DFT-r2SCAN run on Ti5Si3 in P6_3/mcm, nickel diffusing by the vacancy mechanism, Ti-site species + V_Ti pair, chemical-potential range cut off by elemental precipitation or spontaneous vacancies, stability against other compounds not imposed (remark: this method missed its lab check; a lower electronic state may exist; diffusion in real samples may be far faster) finished: diffusion activation energy at the equilibrium vacancy concentration under Ti-rich conditions = 5.29 eV, diffusion activation energy at the equilibrium vacancy concentration under Si-rich conditions = 3.99 eV
DFT-r2SCAN run on TiAl3 in I4/mmm, silicon diffusing by the vacancy mechanism, Al-site species + V_Al pair, chemical-potential range cut off by elemental precipitation or spontaneous vacancies, stability against other compounds not imposed (remark: this method missed its lab check; an upper bound; diffusion in real samples may be far faster) finished: diffusion activation energy at the equilibrium vacancy concentration under Ti-rich conditions = 2.97 eV, diffusion activation energy at the equilibrium vacancy concentration under Al-rich conditions = 3.55 eV
RPBE on r²SCAN geometries run on MoSi2 in I4/mmm, platinum diffusing by the vacancy mechanism, Si-site species + V_Si pair, chemical-potential range cut off by elemental precipitation or spontaneous vacancies, stability against other compounds not imposed (remark: the same calculation in r2SCAN missed its lab check; may not be converged with the cell's size; an upper bound; diffusion in real samples may be far faster) finished: diffusion activation energy at the equilibrium vacancy concentration under Mo-rich conditions = 2.04 eV, diffusion activation energy at the equilibrium vacancy concentration under Si-rich conditions = 2.73 eV
DFT-r2SCAN run on TiN in Fm-3m, silicon diffusing by the vacancy mechanism, N-site species + V_N pair, chemical-potential range cut off by elemental precipitation or spontaneous vacancies, stability against other compounds not imposed (remark: this method missed its lab check; diffusion in real samples may be far faster) finished: diffusion activation energy at the equilibrium vacancy concentration under Ti-rich conditions = 2.71 eV, diffusion activation energy at the equilibrium vacancy concentration under N-rich conditions = 4.93 eV
DFT-r2SCAN run on WSi2 in I4/mmm, copper diffusing by the vacancy mechanism, Si-site species + V_Si pair, chemical-potential range cut off by elemental precipitation or spontaneous vacancies, stability against other compounds not imposed (remark: this method missed its lab check; may not be converged with the cell's size; diffusion in real samples may be far faster) finished: diffusion activation energy at the equilibrium vacancy concentration under W-rich conditions = 2.77 eV, diffusion activation energy at the equilibrium vacancy concentration under Si-rich conditions = 3.24 eV
optB86b-vdW on r²SCAN geometries run on TiC in Fm-3m, ruthenium diffusing by the vacancy mechanism, C-site species + V_C pair, chemical-potential range cut off by elemental precipitation or spontaneous vacancies, stability against other compounds not imposed (remark: the same calculation in r2SCAN missed its lab check; diffusion in real samples may be far faster) finished: diffusion activation energy at the equilibrium vacancy concentration under Ti-rich conditions = 1.90 eV, diffusion activation energy at the equilibrium vacancy concentration under C-rich conditions = 2.76 eV
PBEsol on r²SCAN geometries run on NbN in P-6m2, W migration by the vacancy mechanism, on Nb's site, paired with a vacancy of Nb, rich limits set by the pure elements or spontaneous vacancies, ignoring other compounds (remark: the same calculation in r2SCAN missed its lab check; diffusion in real samples may be far faster) finished: diffusion activation energy at the equilibrium vacancy concentration under Nb-rich conditions = 6.86 eV, diffusion activation energy at the equilibrium vacancy concentration under N-rich conditions = 4.20 eV
RPBE on r²SCAN geometries run on RuAl in Pm-3m, lithium diffusing by the vacancy mechanism, Al-site species + V_Al pair, chemical-potential range cut off by elemental precipitation or spontaneous vacancies, stability against other compounds not imposed (remark: the same calculation in r2SCAN missed its lab check; a structure wasn't relaxed in its final electronic state; an upper bound; the vacancy wasn't relaxed in its final electronic state; diffusion in real samples may be far faster) finished: diffusion activation energy at the equilibrium vacancy concentration under Ru-rich conditions = 5.01 eV, diffusion activation energy at the equilibrium vacancy concentration under Al-rich conditions = 6.27 eV